Simulation summary

According to band alignment (HSE06, as a correction to r²SCAN+rVV10), the (131) surface of Li3YIn2S6 in C2/m (against: water) (remark: about 1.0 eV less on a face of like energy) has a band-edge overpotential for oxygen evolution χ(O₂) at pH 7 (HSE06) of 0.74 eV and a limiting overpotential available for splitting neutral water on the most stable crystal face at the HSE06 level of 0.74 eV.

According to band alignment (HSE06, as a correction to r²SCAN+rVV10), a ScAl7P8(10-10) slab in #156 (against: water) (remark: about 0.5 eV less on a face of like energy) has a band-edge overpotential for oxygen evolution χ(O₂) at pH 7 (HSE06) of 1.11 eV.

According to band alignment (HSE06, as a correction to r²SCAN+rVV10), a BaSrZnTeO6(111) slab in #216 (against: water) (remark: from the mean of two faces 0.5 eV apart; about 1.4 eV more on a face of like energy; the crystal distorts in a learned potential) has a band-edge overpotential for oxygen evolution χ(O₂) at pH 7 (HSE06) of 0.71 eV.

According to band alignment (HSE06, as a correction to r²SCAN+rVV10), a Ba2Sr2ZnTiSb2O12(11-26) slab in #148 (against: water) (remark: about 1.1 eV less on a face of like energy) has a band-edge overpotential for oxygen evolution χ(O₂) at pH 7 (HSE06) of 1.69 eV.